Simulation summary

| Formula | System | Functional | Remark | log10 of the desorption rate constant in s⁻¹ at 200 °C | log10 of the desorption rate constant in s⁻¹ at 300 °C | log10 of the desorption rate constant in s⁻¹ at 400 °C |
|---|---|---|---|---|---|---|
| CH₃Cl adsorbate on D0₂₃-type ZrAl₃(110), Al termination | - | detailed balance with unit sticking on r²SCAN+rVV10//rev-vdW-DF2 | the same calculation in rev-vdW-DF2 missed its lab check on binding energies | 10.9 | 11.4 | 11.8 |
| adsorbed SiH₃OCH₃ on ZrSi₂(021) (axes c < a < b) with Si termination | - | detailed balance with unit sticking on rev-vdW-DF2 | this method missed its lab check on binding energies | 9.3 | 10.9 | 12.0 |
| Al(dmap)I2 adsorbed on Al-terminated NiAl(100) | dmap: 1-dimethylamino-2-propoxide | detailed balance with unit sticking on optB88-vdW//rev-vdW-DF2 | the same calculation in rev-vdW-DF2 missed its lab check on binding energies; some starts fell apart, so it may be short-lived | -13.3 | -7.7 | -3.8 |
| SiF₄ on Ir(100) | - | detailed balance with unit sticking on r²SCAN+rVV10//rev-vdW-DF2 | the same calculation in rev-vdW-DF2 missed its lab check on binding energies | 11.9 | 12.3 | 12.6 |
| CO on the (001) face of Al/Cu-terminated η2-CuAl in the b < c < a setting | - | detailed balance with unit sticking on optB88-vdW//rev-vdW-DF2 | the same calculation in rev-vdW-DF2 missed its lab check on binding energies | 7.3 | 8.7 | 9.6 |
| AlH2(dmap) adsorbed on Al/Cu-terminated θ-CuAl2(101) | dmap: 1-dimethylamino-2-propoxide | detailed balance with unit sticking on r²SCAN+rVV10//rev-vdW-DF2 | the same calculation in rev-vdW-DF2 missed its lab check on binding energies; a bond is so stretched that an adsorbate may be little more than its pieces | -5.1 | -1.1 | 1.7 |
| CH₃F on Rh(100) | - | detailed balance with unit sticking on rev-vdW-DF2 | this method missed its lab check on binding energies | 12.1 | 12.3 | 12.5 |
| cyclo-C(CH₂CH₃)CH₂CH₂CH₂CH adsorbed on the Co/Si-terminated CoSi₂(110) surface | - | detailed balance with unit sticking on optB88-vdW//rev-vdW-DF2 | the same calculation in rev-vdW-DF2 missed its lab check on binding energies | 5.2 | 7.5 | 9.1 |